DFT results

Compound, Symmetry, Method, Density of states within about 0.2 eV of the Fermi level [states/eV per atom]
MoVRuC, P-3m1, r²SCAN+SOC, 0.665
Ta5Al, "Cmmm, #65", WC, 0.956